formula	space group	system	theory	remark	result	expt.
Al4InGaTe2Se4	-	sheet	DFT-PBEsol	doubtful	electron effective mass 0.44 m₀	-
Br2 Cs1 K1	R-3m, rhombohedral	(11-20) facet, 5.0 Å film	SCAN	-	E_vac − E_VBM 5.95 eV	-
hafnium titanate (HfTiO4)	C2/m, monoclinic	(001) facet, 6.5 Å film	DFT-r2SCAN	-	calculated bandgap 3.75 eV	HfTiO4 (orthorhombic, Pbcn): optical gap = 3.42 eV (film, as deposited, indirect allowed transition, XPS Hf:Ti 0.48:0.52, optical absorption)
Bi1 Sb1 Te3	R3m, rhombohedral	two-dimensional crystal, 1 layer	PBE+D3	-	electron affinity (EA) 4.25 eV	-
Ba2 O6 Ti1 Zr1	Fm-3m, cubic	neutral Zr vacancy, 40-atom cell	DFT-r2SCAN	-	average outward displacement of the defect's nearest neighbors 0.111 Å; largest atomic shift in the host crystal 0.117 Å	-
N3 Na1 Si2	Cmc21, orthorhombic	(110) facet, 9.5 Å film	HSE06@PBE	-	calculated bandgap 4.29 eV	-
As2 Ba1 Ca2	Cmc21, orthorhombic	(100) facet, 6.9 Å film	SevenNet-l3i5 (machine-learned potential)	-	γ_surf 0.59 J/m^2	-
A15 niobium-germanium	Pm-3n, cubic	neutral interstitial C atom, 32-atom cell, Nb-rich	SCAN	doubtful: it includes the strain energy of another functional's geometry	defect formation energy 1.74 eV	-
Al3 As1 In1 Sb3	R3m, rhombohedral	Se replacing Sb (next to 1 Al and 3 In), 8.33% Se	DFT-r2SCAN	-	calculated largest gap near E_F 0.441 eV; calculated energy gap between occupied and unoccupied states 0.000 eV	-
TaWN2	Pmm2	Sb substituting for Ta, 1 in 8	DFT-PBEsol	-	cell parameter a 2.888 Å; b-axis length 2.907 Å; c-axis lattice parameter 5.035 Å; mean dopant-site bond length (CN = 6) 2.383 Å; volumetric strain based on volume per atom 2.348 %	-
Nb3 O10 Ta1	Pm, monoclinic	-	DFT-PBE	-	mean bond length at the Ta site for 5-fold coordination 1.940 Å; mean bond length at the Nb site for 5-fold coordination 1.939 Å	-
alpha-quartz silica	-	(0001) facet, 7.3 Å film	RPBE+D3	-	E_vac − E_VBM 8.38 eV	SiO2 (amorphous): ionisation energy = 9.4 eV
Hf1 S2 Se2 Sn1	Pm, monoclinic	two-dimensional crystal, 1 layer	DFT (LDA)	-	ΔH_f -0.91 eV per atom	-
Ge1 Ru2 Si1	P21, monoclinic	(001) facet, 4.8 Å film	PET-MAD-S 1.6 (machine-learned potential)	-	γ_surf 2.27 J/m^2	-
Cu6 P5 Sr2	I4/mmm, tetragonal	(101) facet, 8.1 Å film	r2SCAN+D4+SOC	doubtful	electronic density of states near the Fermi level (within about 0.2 eV) 0.246 states/eV per atom	-
cubic perovskite barium zirconate	-	Sn replacing Zr, 1 in 8	DFT-PBE	doubtful: it includes the strain energy of another functional's geometry	substitution energy 5.90 eV	-
alpha-rhodium(III) oxide	-	(0001) facet, 6.9 Å film	optB88-vdW	-	electron affinity (EA) 4.82 eV	-
Ga1 In2 P3	P3m1, trigonal	Ge replacing In (site 2 of 2), 1 in 8	LAK	doubtful: it includes the strain energy of another functional's geometry	substitution energy 1.72 eV	-
Mo1 Te8 Zr1	P422, tetragonal	(100) facet, 6.5 Å film	vdW-DF-C09	-	calculated bandgap 0.00 eV	-
GeSiO4	P-421m	neutral Si vacancy, 24-atom cell	RPBE	doubtful: the moment doesn't fit the electron count, so bands are partly filled on this k-mesh	total magnetization of the cell 3.656 μ_B; largest local magnetic moment (spin contribution) 0.362 μ_B	-
chromium(II) fluoride (CrF2)	P21/c, monoclinic	(001) facet, 11.8 Å film	DFT-HSE06	-	electron affinity (EA) 3.51 eV	-
Hf2 O8 Si1 Sn1	Pmmm, orthorhombic	Bi replacing Hf (site 2 of 2), 1 in 6	DFT-PBE	doubtful	total magnetization of the cell 0.103 μ_B; largest local magnetic moment (spin contribution) 0.018 μ_B	-
InTe	R3m	sheet, 1 layer	PBE+D3(BJ)	-	E_vac − E_VBM 5.46 eV	-
L10 MnGa	-	(110) facet, 3.8 Å film	DFT-PBEsol	-	γ_surf 1.74 J/m^2	-